According to r2SCAN, Mg2WRh3 (space group P4/mmm) has a calculated electronic band gap Eg with SOC included of 0.00 eV. According to r2SCAN, Ca7Pt2Au2 (space group Imm2) has a calculated electronic band gap Eg with SOC included of 0.00 eV. At the HSE06 level, TaNiS3 (space group P21/m) shows a calculated electronic band gap Eg with SOC included of 0.00 eV. According to HSE06, BaAuSb (space group I41md) has a calculated electronic band gap Eg with SOC included of 0.00 eV. At the HSE06 level, Sr2InGeS5 (space group Cmc21) shows a calculated electronic band gap Eg with SOC included of 0.00 eV. According to r2SCAN, Sc7Ni2Te2 (space group Imm2) has a calculated electronic band gap Eg with SOC included of 0.00 eV. At the r2SCAN level, Sc3NiAu2 (space group P4/mmm) shows a calculated electronic band gap Eg with SOC included of 0.00 eV. At the r2SCAN level, Hf3TaNi2 (space group Fmm2) shows a calculated electronic band gap Eg with SOC included of 0.00 eV. According to r2SCAN, U3ZrC4 (space group P2/c) has a calculated electronic band gap Eg with SOC included of 0.00 eV. At the HSE06 level, YPtP (space group P63/mmc) shows a calculated electronic band gap Eg with SOC included of 0.00 eV. According to r2SCAN, Ta6Mo (space group R-3m) has a calculated electronic band gap Eg with SOC included of 0.00 eV. At the r2SCAN level, Ca2YRh4Sb3 (space group P-4m2) shows a calculated electronic band gap Eg with SOC included of 0.00 eV. According to HSE06, AuSb4 (space group P21/c) has a calculated electronic band gap Eg with SOC included of 0.00 eV. At the r2SCAN level, Ta2Nb2C3 (space group C2/m) shows a calculated electronic band gap Eg with SOC included of 0.00 eV. According to r²SCAN+rVV10, Cs5Sb2Br12 (space group C2/m) has a calculated electronic band gap Eg with SOC included of 0.00 eV. According to r2SCAN, Zr3Rh2IrGa3 (space group P-62m) has a calculated electronic band gap Eg with SOC included of 0.00 eV. According to r2SCAN, Mn4Pd3Au8 (space group P4/mmm) has a calculated electronic band gap Eg with SOC included of 0.00 eV. At the r2SCAN level, BaAu9Zn3 (space group C2/m) shows a calculated electronic band gap Eg with SOC included of 0.00 eV. At the r²SCAN+rVV10 level, Cs4InSbCl12 (space group P4/mmm) shows a calculated electronic band gap Eg with SOC included of 1.28 eV. According to r2SCAN, Y3RhSn3 (space group C2/m) has a calculated electronic band gap Eg with SOC included of 0.00 eV. According to r2SCAN, Mg4Pt7Ga6 (space group Im-3m) has a calculated electronic band gap Eg with SOC included of 0.00 eV. At the HSE06 level, In2SnBi2 (space group C2/m) shows a calculated electronic band gap Eg with SOC included of 0.00 eV. At the r2SCAN level, Ta3Mo5 (space group R-3m) shows a calculated electronic band gap Eg with SOC included of 0.00 eV. According to r2SCAN, Gd3Au7Sn3 (space group P63/m) has a calculated electronic band gap Eg with SOC included of 0.00 eV.